{"compound": "amorphous InGaZnO4 (cooled at 3 K/ps)", "system": "O atom (bonded to 3 In and 1 Zn at 1.96 to 2.50 Å), defect-free, quenched sample 6", "method": "r²SCAN with semicore states", "remark": "such values missed their lab check; a learned potential made the glass", "quadrupole coupling C_Q of ¹⁷O [MHz]": -2.60}
{"compound": "amorphous 4:1:1 indium-gallium-zinc oxide", "system": "O atom (bonded to 2 In and 1 Ga; 2.96 Å from the defect) at an O vacancy holding one H (charge -1; as H on metal; the missing O was bonded to 3 In and 1 Zn; nearest metals In at 1.9 Å, Zn at 2.2 Å, In at 2.3 Å, In at 2.5 Å and Ga at 3.2 Å)", "method": "r²SCAN", "remark": "such values missed their lab check; a learned potential made the glass; it may ionize in a larger cell; metals trap two of the electrons, and in HSE06 such forms are almost never as stable as charge +1", "quadrupole coupling C_Q of ¹⁷O [MHz]": 5.01, "field-gradient asymmetry η": 0.31}
{"compound": "non-crystalline Ga-Zn oxide of metal composition Ga:Zn = 5:1", "system": "O atom (bonded to 2 Ga and 1 Zn at 1.82 to 1.94 Å), no defects, quench #3", "method": "LAK on r²SCAN geometries", "remark": "such values missed their lab check; a learned potential made the glass", "quadrupole coupling C_Q of ¹⁷O [MHz]": 4.87}
{"compound": "amorphous Ga-Zn oxide (Ga:Zn = 2:1)", "system": "O atom (bonded to 1 Ga and 2 Zn; 2.84 Å from the defect) at an O vacancy holding one H (charge +1; as H on metal; the missing O was bonded to 2 Ga and 1 Zn; nearest metals Ga at 1.9 Å, Zn at 2.0 Å, Ga at 2.5 Å, Ga at 2.5 Å and Zn at 3.5 Å)", "method": "LAK on r²SCAN geometries", "remark": "such values missed their lab check; a learned potential made the glass; includes a lasting rearrangement of the glass", "quadrupole coupling C_Q of ¹⁷O [MHz]": -3.66}
{"compound": "amorphous In-Ga oxide (In:Ga = 2:1)", "system": "O atom (bonded to 4 In; 3.27 Å from the defect) at two interstitial H from a split H2 (charge 0; as one H on metal and a hydroxyl; the metals nearest to either H are In at 1.8 Å, Ga at 2.6 Å, In at 2.7 Å, In at 2.7 Å and In at 2.8 Å)", "method": "r²SCAN", "remark": "such values missed their lab check; a learned potential made the glass", "quadrupole coupling C_Q of ¹⁷O [MHz]": 3.09, "field-gradient asymmetry η": 0.36}
{"compound": "amorphous In-Ga oxide (In:Ga = 1:5)", "system": "O atom (bonded to 1 In and 2 Ga; 3.09 Å from the defect) at an O vacancy (charge +2; the missing O was bonded to 1 In and 2 Ga; nearest metals Ga at 2.2 Å, Ga at 2.4 Å, Ga at 2.8 Å, Ga at 2.8 Å and In at 2.9 Å)", "method": "LAK on r²SCAN geometries", "remark": "such values missed their lab check; a learned potential made the glass", "quadrupole coupling C_Q of ¹⁷O [MHz]": -3.89}
{"compound": "amorphous 2:3:1 indium-gallium-zinc oxide", "system": "O atom (bonded to 2 Ga; 2.79 Å from the defect) at an O vacancy holding one H (charge -1; as H on metal; the missing O was bonded to 2 In, 1 Ga and 1 Zn; nearest metals In at 2.1 Å, Zn at 2.1 Å, Ga at 2.3 Å, In at 2.9 Å and Ga at 3.4 Å)", "method": "r²SCAN", "remark": "such values missed their lab check; a learned potential made the glass; it may ionize in a larger cell; metals trap two of the electrons, and in HSE06 such forms are almost never as stable as charge +1", "quadrupole coupling C_Q of ¹⁷O [MHz]": -4.78, "field-gradient asymmetry η": 0.87}
{"compound": "non-crystalline In-Ga oxide of metal composition In:Ga = 1:2", "system": "O atom (bonded to 2 In and 2 Ga; 3.16 Å from the defect) at an O vacancy holding two H (charge +2; as one H on metal and a hydroxyl; the missing O was bonded to 3 Ga; nearest metals Ga at 1.8 Å, Ga at 2.3 Å, Ga at 2.7 Å, Ga at 3.0 Å and Ga at 3.0 Å)", "method": "HSE06 on r²SCAN geometries", "remark": "such values missed their lab check; a learned potential made the glass; the sign means little, as η is near 1", "quadrupole coupling C_Q of ¹⁷O [MHz]": -2.35}
{"compound": "amorphous 2:1:1 indium-gallium-zinc oxide", "system": "O atom (bonded to 1 In and 2 Ga; 2.72 Å from the defect) at an O vacancy with one H 3.4 Å away (charge -1; as H on metal; the missing O was bonded to 3 In and 1 Zn; the metals nearest to the vacant site are Ga at 1.6 Å, In at 1.7 Å, In at 2.4 Å, Zn at 3.0 Å and In at 3.6 Å)", "method": "HSE06 on r²SCAN geometries", "remark": "such values missed their lab check; a learned potential made the glass; metals trap two of the electrons, and in HSE06 such forms are almost never as stable as charge +1", "quadrupole coupling C_Q of ¹⁷O [MHz]": 4.95}
{"compound": "amorphous 10:1:1 indium-gallium-zinc oxide", "system": "O atom (bonded to 4 In at 2.09 to 2.35 Å), no defects, quench #5", "method": "r²SCAN with semicore states", "remark": "such values missed their lab check; a learned potential made the glass", "quadrupole coupling C_Q of ¹⁷O [MHz]": 2.86}
{"compound": "non-crystalline Ga-Zn oxide of metal composition Ga:Zn = 1:2", "system": "O atom (of a hydroxyl; neighbours Zn at 2.08 Å (which has 4 O), Zn at 2.21 Å (3 O), Zn at 2.24 Å (5 O); H at 0.969 Å; 0.97 Å from the defect) at interstitial H (charge -1; as a hydroxyl; nearest metals Zn at 2.3 Å, Zn at 2.4 Å, Zn at 2.6 Å, Zn at 2.7 Å and Ga at 3.0 Å)", "method": "r²SCAN", "remark": "such values missed their lab check; a learned potential made the glass; metals trap two of the electrons, and in HSE06 such forms are almost never as stable as charge +1; includes a lasting rearrangement of the glass", "quadrupole coupling C_Q of ¹⁷O [MHz]": -6.62, "field-gradient asymmetry η": 0.24}
{"compound": "non-crystalline Ga-Zn oxide of metal composition Ga:Zn = 1:1", "system": "O atom (neighbours Ga at 1.84 Å (which has 3 O), Ga at 1.87 Å (4 O), Zn at 2.09 Å (4 O); 2.07 Å from the defect) at an O vacancy holding one H (charge +1; as H on metal; the missing O was bonded to 2 Ga and 1 Zn; nearest metals Ga at 1.5 Å, Ga at 2.1 Å, Zn at 2.3 Å, Ga at 3.3 Å and Ga at 3.4 Å)", "method": "LAK on r²SCAN geometries", "remark": "such values missed their lab check; a learned potential made the glass", "quadrupole coupling C_Q of ¹⁷O [MHz]": 5.85, "field-gradient asymmetry η": 0.16}
{"compound": "non-crystalline In-Zn oxide of metal composition In:Zn = 5:1", "system": "O atom (bonded to 3 In and 1 Zn; 2.70 Å from the defect) at an O vacancy with one H 2.8 Å away (charge -1; as H on metal; the missing O was bonded to 3 In; the metals nearest to the vacant site are In at 1.5 Å, In at 1.9 Å, In at 2.3 Å, In at 2.8 Å and In at 3.4 Å)", "method": "LAK on r²SCAN geometries", "remark": "such values missed their lab check; a learned potential made the glass; metals trap two of the electrons, and in HSE06 such forms are almost never as stable as charge +1", "quadrupole coupling C_Q of ¹⁷O [MHz]": -1.69}
{"compound": "amorphous In-Ga-Zn oxide (In:Ga:Zn = 1:4:1)", "system": "O atom (bonded to 2 Ga and 1 Zn; 3.50 Å from the defect) at interstitial H (charge +1; as a hydroxyl; nearest metals Ga at 2.4 Å, Ga at 2.6 Å, In at 2.6 Å, Zn at 2.8 Å and In at 3.3 Å)", "method": "HSE06 on r²SCAN geometries", "remark": "such values missed their lab check; a learned potential made the glass; includes a lasting rearrangement of the glass", "quadrupole coupling C_Q of ¹⁷O [MHz]": 3.22}
{"compound": "amorphous 1:1:4 indium-gallium-zinc oxide", "system": "O atom (bonded to 1 In, 1 Ga and 1 Zn; 3.72 Å from the defect) at an O vacancy with one H 3.4 Å away (charge -1; as H on metal; the missing O was bonded to 1 Ga and 2 Zn; the metals nearest to the vacant site are Zn at 1.6 Å, Zn at 1.7 Å, Zn at 2.1 Å, Zn at 2.2 Å and Zn at 3.3 Å)", "method": "HSE06 on r²SCAN geometries", "remark": "such values missed their lab check; a learned potential made the glass; it may ionize in a larger cell; metals trap two of the electrons, and in HSE06 such forms are almost never as stable as charge +1; includes a lasting rearrangement of the glass", "quadrupole coupling C_Q of ¹⁷O [MHz]": 5.15}
{"compound": "amorphous 1:1:2 indium-gallium-zinc oxide", "system": "O atom (bonded to 2 Ga and 1 Zn at 1.81 to 1.92 Å), no defects, quench #8", "method": "LAK on r²SCAN geometries", "remark": "such values missed their lab check; a learned potential made the glass", "quadrupole coupling C_Q of ¹⁷O [MHz]": 3.29}